Calculated properties

| compound | case | functional | remark | ¹¹⁵In Fermi contact hyperfine coupling [MHz] | ¹¹⁵In A-tensor principal value (smallest by absolute value) [MHz] | principal hyperfine parameter A_ii of ¹¹⁵In (second largest in magnitude) [MHz] | largest-magnitude principal value of the ¹¹⁵In hyperfine tensor [MHz] |
|---|---|---|---|---|---|---|---|
| InGaZnO₄ (amorphous, quench rate = 3 K/ps) | In atom (neighbours O at 2.07, 2.08, 2.15, 2.19 and 2.30 Å; nearest metal Ga at 3.04 Å; 4.04 Å from the defect) at an O vacancy (charge +1; the missing O was bonded to 1 In, 1 Ga and 1 Zn; nearest metals Ga at 1.9 Å, In at 2.1 Å, Zn at 2.2 Å, Ga at 3.6 Å and Ga at 3.7 Å) | HSE06 on r²SCAN geometries | not checked against measurements; a learned potential made the glass; this method's Ga and In couplings were 30 to 70% too small in two measured radicals; the isotropic part lacks core polarization; this form is never the stable one in HSE06 | 49.7 | 49.2 | 49.5 | 50.4 |
| amorphous In-Ga mixed oxide with a molar In-to-Ga ratio of 1:2 | In atom (neighbours O at 2.12, 2.14, 2.15 and 2.31 Å; nearest metal Ga at 3.00 Å; 2.0 Å from the defect) with the most spin in its sphere at an O vacancy (charge +1; the missing O was bonded to 1 In and 3 Ga; nearest metals In at 2.0 Å, Ga at 2.1 Å, Ga at 2.2 Å, Ga at 2.4 Å and Ga at 3.1 Å) | LAK on r²SCAN geometries | not checked against measurements; a learned potential made the glass; the isotropic part lacks core polarization; this form is never the stable one in HSE06 | 4954 | 4879 | 4885 | 5097 |
| a-InGaZnO (In:Ga:Zn = 1:2:1) | In atom (neighbours O at 2.07, 2.11, 2.13, 2.16 and 2.20 Å; nearest metal Zn at 2.97 Å; 4.69 Å from the defect) at an O vacancy (charge +1; the missing O was bonded to 2 Ga and 1 Zn; nearest metals Zn at 1.8 Å, Ga at 1.8 Å, Ga at 2.9 Å, Ga at 3.2 Å and Ga at 3.2 Å) | LAK on r²SCAN geometries | not checked against measurements; a learned potential made the glass; the isotropic part lacks core polarization; this form is never the stable one in HSE06 | 48.6 | 45.3 | 45.7 | 54.8 |
| amorphous In-Ga oxide (In:Ga = 1:1) | In atom (neighbours O at 2.12, 2.17, 2.18, 2.22 and 2.58 Å; nearest metal Ga at 3.30 Å; 1.95 Å from the defect) with the most spin in its sphere at an O vacancy (charge +1; the missing O was bonded to 2 In and 1 Ga; nearest metals In at 1.9 Å, In at 2.0 Å, Ga at 2.3 Å, Ga at 3.6 Å and Ga at 3.6 Å) | LAK on r²SCAN geometries | not checked against measurements; a learned potential made the glass; the isotropic part lacks core polarization; this form is never the stable one in HSE06 | 3440 | 3368 | 3372 | 3581 |
| amorphous In-Ga-Zn oxide (In:Ga:Zn = 2:1:1) | In atom (neighbours O at 2.07, 2.07, 2.07 and 2.12 Å; nearest metal Ga at 3.06 Å; 2.43 Å from the defect) at an O vacancy (charge +1; the missing O was bonded to 3 In and 1 Zn; nearest metals Zn at 1.9 Å, In at 2.0 Å, In at 2.4 Å, In at 2.7 Å and Zn at 3.5 Å) | HSE06 on r²SCAN geometries | not checked against measurements; a learned potential made the glass; this method's Ga and In couplings were 30 to 70% too small in two measured radicals; the isotropic part lacks core polarization; this form is never the stable one in HSE06 | 110 | 92.0 | 94.0 | 142 |
| a-InGaZnO (In:Ga:Zn = 1:1:2) | In atom (neighbours O at 2.09, 2.14, 2.14, 2.14, 2.27 and 2.59 Å; nearest metal In at 3.03 Å; 3.8 Å from the defect) at an O vacancy (charge +1; the missing O was bonded to 1 In, 1 Ga and 2 Zn; nearest metals Zn at 1.8 Å, Zn at 2.1 Å, In at 2.1 Å, Ga at 2.4 Å and Zn at 3.5 Å) | r2SCAN meta-GGA | not checked against measurements; a learned potential made the glass; it may ionize in a larger cell; this method's Ga and In couplings were 30 to 70% too small in two measured radicals; the isotropic part lacks core polarization; this form is never the stable one in HSE06 | 106 | 105 | 106 | 108 |
| a-InGaZnO (In:Ga:Zn = 2:1:3) | In atom (neighbours O at 2.03, 2.15, 2.16, 2.16 and 2.30 Å; nearest metal Ga at 3.08 Å; 6.15 Å from the defect) at an O vacancy (charge +1; the missing O was bonded to 3 In and 1 Zn; nearest metals In at 2.3 Å, In at 2.4 Å, Zn at 2.5 Å, In at 2.8 Å and Ga at 3.0 Å) | HSE06 on r²SCAN geometries | not checked against measurements; a learned potential made the glass; this method's Ga and In couplings were 30 to 70% too small in two measured radicals; the isotropic part lacks core polarization; this form is never the stable one in HSE06 | 28.0 | 27.4 | 27.9 | 28.9 |
| amorphous In-Zn mixed oxide with a molar In-to-Zn ratio of 1:3 | In atom (neighbours O at 2.05, 2.09, 2.13, 2.31 and 2.45 Å; nearest metal Zn at 2.96 Å; 5.03 Å from the defect) at an O vacancy (charge +1; the missing O was bonded to 2 In and 2 Zn; nearest metals In at 1.8 Å, Zn at 2.3 Å, In at 2.6 Å, Zn at 3.2 Å and Zn at 3.3 Å) | LAK on r²SCAN geometries | not checked against measurements; a learned potential made the glass; it may ionize in a larger cell; the isotropic part lacks core polarization; this form is never the stable one in HSE06 | 57.9 | 56.2 | 56.6 | 61.0 |
| amorphous In-Zn oxide (In:Zn = 1:1) | In atom (neighbours O at 2.13, 2.17, 2.18, 2.20, 2.21 and 2.58 Å; nearest metal Zn at 2.97 Å; 4.7 Å from the defect) at an O vacancy (charge +1; the missing O was bonded to 1 In and 2 Zn; nearest metals Zn at 1.7 Å, Zn at 1.9 Å, In at 2.1 Å, Zn at 3.4 Å and Zn at 3.5 Å) | HSE06 on r²SCAN geometries | not checked against measurements; a learned potential made the glass; this method's Ga and In couplings were 30 to 70% too small in two measured radicals; the isotropic part lacks core polarization; this form is never the stable one in HSE06 | 46.8 | 45.9 | 46.1 | 48.3 |
| a-InGaZnO (In:Ga:Zn = 4:1:1) | In atom (neighbours O at 2.10, 2.12 and 2.17 Å; nearest metal Zn at 2.98 Å; 1.53 Å from the defect) with the most spin in its sphere at an O vacancy (charge +1; the missing O was bonded to 2 In and 1 Ga; nearest metals In at 1.5 Å, Ga at 2.6 Å, In at 2.7 Å, Zn at 3.2 Å and In at 4.7 Å) | r2SCAN meta-GGA | not checked against measurements; a learned potential made the glass; this method's Ga and In couplings were 30 to 70% too small in two measured radicals; the isotropic part lacks core polarization; this form is never the stable one in HSE06 | 6206 | 6100 | 6102 | 6418 |
| a-InGaZnO (In:Ga:Zn = 1:3:2) | In atom (neighbours O at 2.11, 2.12, 2.18, 2.19, 2.29 and 2.44 Å; nearest metal Ga at 2.97 Å; 2.44 Å from the defect) at an O vacancy (charge +1; the missing O was bonded to 1 In and 3 Ga; nearest metals Ga at 1.6 Å, Ga at 1.8 Å, Ga at 2.3 Å, In at 2.4 Å and Ga at 3.2 Å) | LAK on r²SCAN geometries | not checked against measurements; a learned potential made the glass; the isotropic part lacks core polarization; this form is never the stable one in HSE06 | -45.7 | -43.4 | -46.1 | -47.6 |
| a-InGaZnO (In:Ga:Zn = 3:1:1) | In atom (neighbours O at 2.06, 2.07, 2.13, 2.14 and 2.24 Å; nearest metal In at 3.18 Å; 4.23 Å from the defect) at an O vacancy (charge +1; the missing O was bonded to 2 In and 1 Zn; nearest metals In at 1.5 Å, In at 2.5 Å, Zn at 2.7 Å, Ga at 3.2 Å and In at 3.5 Å) | HSE06 on r²SCAN geometries | not checked against measurements; a learned potential made the glass; this method's Ga and In couplings were 30 to 70% too small in two measured radicals; the isotropic part lacks core polarization; this form is never the stable one in HSE06 | 37.0 | 36.4 | 36.6 | 38.0 |
| amorphous In-Ga-Zn oxide (In:Ga:Zn = 4:2:3) | In atom (neighbours O at 2.05, 2.11, 2.11, 2.19 and 2.55 Å; nearest metal Zn at 3.05 Å; 4.22 Å from the defect) at an O vacancy (charge +1; the missing O was bonded to 1 In, 1 Ga and 1 Zn; nearest metals Ga at 1.7 Å, Zn at 1.9 Å, In at 2.1 Å, In at 3.2 Å and Ga at 3.3 Å) | LAK on r²SCAN geometries | not checked against measurements; a learned potential made the glass; the isotropic part lacks core polarization; this form is never the stable one in HSE06 | 34.0 | 32.3 | 33.2 | 36.6 |
| a-InGaZnO (In:Ga:Zn = 1:4:1) | In atom (neighbours O at 2.06, 2.12, 2.16, 2.18 and 2.24 Å; nearest metal Zn at 2.92 Å; 4.49 Å from the defect) at interstitial H (charge 0; as a hydroxyl; nearest metals Ga at 2.1 Å, Ga at 2.4 Å, Zn at 2.4 Å, Ga at 2.6 Å and Ga at 3.3 Å) | HSE06 on r²SCAN geometries | not checked against measurements; a learned potential made the glass; it may ionize in a larger cell; this method's Ga and In couplings were 30 to 70% too small in two measured radicals; the isotropic part lacks core polarization; this form is never the stable one in HSE06 | 34.6 | 34.3 | 34.7 | 34.9 |
| a-InGaZnO (In:Ga:Zn = 2:1:2) | In atom (neighbours O at 2.00, 2.05, 2.13 and 2.18 Å; nearest metal Zn at 3.15 Å; 2.49 Å from the defect) at an O vacancy (charge +1; the missing O was bonded to 1 In and 3 Zn; nearest metals Zn at 1.5 Å, Zn at 2.1 Å, In at 2.5 Å, Zn at 3.5 Å and Ga at 3.6 Å) | LAK on r²SCAN geometries | not checked against measurements; a learned potential made the glass; it may ionize in a larger cell; the isotropic part lacks core polarization; this form is never the stable one in HSE06 | 262 | 241 | 246 | 299 |
| amorphous In-Ga-Zn oxide (In:Ga:Zn = 3:2:1) | In atom (neighbours O at 2.02, 2.06, 2.15 and 2.17 Å; H at 2.40 Å; nearest metal In at 3.20 Å; 2.4 Å from the defect) at an O vacancy holding one H (charge 0; as H on metal; the missing O was bonded to 2 In, 1 Ga and 1 Zn; nearest metals Ga at 1.9 Å, In at 2.4 Å, Zn at 2.5 Å, In at 2.6 Å and In at 3.6 Å) | HSE06 on r²SCAN geometries | not checked against measurements; a learned potential made the glass; it may ionize in a larger cell; this method's Ga and In couplings were 30 to 70% too small in two measured radicals; the isotropic part lacks core polarization; this form is never the stable one in HSE06 | 44.3 | 37.5 | 38.4 | 57.1 |